Calculated properties

ordered In0.5Al0.5P [#115], at 2 GPa; PBE0@PBE; computed minimum direct band gap: 3.148 eV; vs experiment: In0.5Al0.5P (alloy, F-43m): smallest direct gap 2.61 eV (film, 6e+17 carriers per cm³, p-type cladding layer in laser structure, photoreflectance)
CdSiBr6 [#148]; AM05; computed minimum direct band gap: 1.261 eV